Simulation summary

According to r2SCAN, InNiSr (C2/m) has a hyperbolic spectral bandwidth Δ(ħω) of 0.00 eV and a mean ε2 over 800–2500 nm (interband only, no Drude term) of 33.

According to r2SCAN, Gd2Mo4O15 (P-1) has a rate of change of the band gap with pressure of -6.1 meV/GPa, a theoretical V(dE_g/dV) of 0.38 eV, a theoretical dE_g^dir/d ln V of 0.25 eV, a logarithmic volume derivative of the magnetic moment of 0.01 and a bulk modulus of 61.9 GPa.

At the r2SCAN level, Au2Rh2V (I4/mmm) shows a magnetization M of 0.18 μ_B/atom.

At the r2SCAN level, CeRhSb (Pnma) shows a CIELAB lightness of 73, a CIELAB a* (+ red, − green) of 0.00, a color parameter b* of 2 and a metric chroma C*ab of 2.